Simulation summary

| Crystal | Symmetry | Theory | Electron m* at 4° relative to the a axis [m₀] | Electron mass parallel to the b-axis [m₀] | Electron effective mass at 4° from c* [m₀] |
|---|---|---|---|---|---|
| C16H10O5 | Pc | r²SCAN+rVV10 | 1.6 | 6.0 | 12 |